First-principles data

## gaseous Hf(NHMe)(NMe2)3, name: tris(dimethylamido)(methylamido)hafnium
ωB97M-V//ωB97X-D3(BJ) results
remark: not checked against measurements; the ion is at best metastable
adiabatic EA: -0.74 eV
anion VDE: 0.25 eV

## gaseous Si(tBu)F3, name: (tert-butyl)trifluorosilane
CCSD(T)//ωB97X-D3(BJ) results
remark: the ion is at best metastable; a dipole-bound anion wouldn't show in this basis
adiabatic EA: -0.94 eV

## gaseous W(CO)5, name: pentacarbonyltungsten
B2GP-PLYP-D3(BJ)//ωB97X-D3(BJ) results
remark: this method's mean absolute error is over its lab check's limit
adiabatic EA: 2.16 eV

## gaseous CrO(NMe2)2, name: bis(dimethylamido)oxochromium
ωB97M-V//ωB97X-D3(BJ) results
remark: not checked against measurements
adiabatic EA: 1.42 eV

## gaseous YCl2(thf), name: dichloro(tetrahydrofuran)yttrium
ωB97M-V//ωB97X-D3(BJ) results
remark: not checked against measurements
adiabatic electron affinity EA_ad (anion fragments into a weakly bound complex): 0.58 eV

## gaseous Sb(NEtMe)2(OH), name: bis(ethylmethylamido)(hydroxo)antimony
r2SCAN-D4//ωB97X-D3(BJ) results
remark: not checked against measurements; the ion is at best metastable
adiabatic EA: 0.08 eV
anion VDE: 1.21 eV

## gaseous FeCp(CO), name: carbonyl(cyclopentadienyl)iron
B2GP-PLYP-D3(BJ)//ωB97X-D3(BJ) results
remark: not checked against measurements; spin-contaminated; this method's vertical and adiabatic electronic energies are in an impossible order, so at least one is poor
adiabatic EA: 0.91 eV
anion VDE: 0.66 eV

## gaseous MnCp(CO)2, name: dicarbonyl(cyclopentadienyl)manganese
ωB97M-V//ωB97X-D3(BJ) results
remark: not checked against measurements; a ground state's spin is unsure
adiabatic EA: 1.20 eV

## gaseous Zr(OMe)4(PH3), name: tetramethoxo(phosphine)zirconium
PBE0-D3(BJ)//ωB97X-D3(BJ) results
remark: not checked against measurements; the ion is at best metastable
adiabatic EA: -0.24 eV
anion VDE: 0.82 eV

## gaseous 4-MeOC6H4NH2, name: 4-methoxyaniline
CCSD(T)//ωB97X-D3(BJ) results
remark: not checked against measurements; the ion is at best metastable
adiabatic electron affinity EA_ad (anion fragments into a weakly bound complex): -0.49 eV
vertical electron detachment energy of the weakly bound anionic fragment complex: 2.45 eV

## gaseous Si(OMe)3(Me-amd), name: (N,N'-dimethylacetamidinato)trimethoxysilane
PBE0-D3(BJ)//ωB97X-D3(BJ) results
remark: not checked against measurements; the ion is at best metastable; a dipole-bound anion wouldn't show in this basis
adiabatic EA: -0.45 eV

## gaseous SbMe(NEtMe), name: (ethylmethylamido)(methyl)antimony
ωB97M-V//ωB97X-D3(BJ) results
remark: not checked against measurements
adiabatic EA: 0.93 eV

## gaseous IrCp(CO)(NCMe), name: (acetonitrile)(carbonyl)(cyclopentadienyl)iridium
ωB97M-V//ωB97X-D3(BJ) results
remark: not checked against measurements; the ion may have a lower form
adiabatic EA: 0.49 eV

## gaseous NiO, name: nickel monoxide
CCSD(T)//ωB97X-D3(BJ) results
remark: a ground state's spin is unsure
adiabatic EA: 1.42 eV

## gaseous Zr(SiMe3)(OMe)3, name: trimethoxo(trimethylsilyl)zirconium
ωB97M-V//ωB97X-D3(BJ) results
remark: not checked against measurements; the ion is at best metastable; a dipole-bound anion wouldn't show in this basis
adiabatic EA: -0.05 eV

## gaseous SbMe2(OiPr), name: isopropoxodimethylantimony
B2GP-PLYP-D3(BJ)//ωB97X-D3(BJ) results
remark: not checked against measurements; the ion is at best metastable
adiabatic EA: -0.24 eV
anion VDE: 0.39 eV